Computed values

Formula; Symmetry; System; Theory; Remark; Substitution energy E_sub [eV]
thortveitite-type Y2Si2O7; -; Ag at the Y position, 1 in every 6 substituted; r²SCAN+D3(BJ)-ATM; doubtful: it includes the strain energy of another functional's geometry; 11.54
IrIn8O8; I4/mmm, tetragonal; Pb at the In position (site 2 of 2), 1 in every 16 substituted; DFT-LDA; doubtful: it includes the strain energy of another functional's geometry; 0.08
Ga6P5Sb; P3m1, trigonal; Si at the Ga position (site 3 of 6), 1 in every 18 substituted; PET-OMAD-S (machine-learned potential); -; 0.63
Zr4NbZn3; P4/mmm, tetragonal; Ta at the Nb position, 1 in every 4 substituted; HSE06 hybrid DFT; -; 0.12